Computed values

[r2SCAN+rVV10] hydroxylated (001) surface of anatase TiO2 with 4.7 terminal OH groups per nm², surface O atom (bonded to Ti, and to Si of the adsorbate; accepting an H bond from O; 0.1 Å above the adsorbate-free surface's top heavy atom) beside the adsorbed product of the step O-H* + SiH2(NEt2)2 → O-SiH2(NEt2)* + HNEt2, coverage 0.78 per nm² (remark: the real surface's full reconstruction is left out; the product may have lower forms): internuclear distance of the oxygen-titanium bond = 1.83 angstrom, surface–adsorbate O–Si bond length = 1.68 angstrom, H···A hydrogen-bond length (accepted from O) = 1.64 angstrom